La4PdIrSn8 (Cm) was studied in DFT (PBEsol), where its volume equals 26 Å³/atom.